Crystal, Symmetry, Theory, E_f [eV/atom]
Ag₂CuSn, "P3m1, trigonal", r2SCAN, 0.21